Calculated properties

1. amorphous GaZnO_x (Ga/Zn = 5/1), O atom (bonded to 2 Ga and 1 Zn; 2.91 Å from the defect) at an O vacancy with one H 3.9 Å away (charge -1; as H on metal; the missing O was bonded to 2 Ga and 2 Zn; the metals nearest to the vacant site are Ga at 1.4 Å, Ga at 1.7 Å, Ga at 2.1 Å, Ga at 3.0 Å and Ga at 3.6 Å): LAK on r2SCAN geometries (remark: such values missed their lab check; a learned potential made the glass; metals trap two of the electrons) ¹⁷O C_Q 3.83 MHz